First-principles data

AgCuHgSnS4 [I-4]
functional: r2SCAN
bulk modulus B: 64 GPa

In$_{2}$Te$_{2}$S [Imm2]
functional: r2SCAN+rVV10
bulk modulus B: 25 GPa

GeSe$_{2}$ [Fdd2]
functional: r2SCAN+rVV10
bulk modulus B: 21 GPa

lanthanum indium gallium oxide La$_{3}$In$_{2}$Ga$_{3}$O$_{12}$ [Ia$\bar{3}$d]
functional: r2SCAN
bulk modulus B: 149 GPa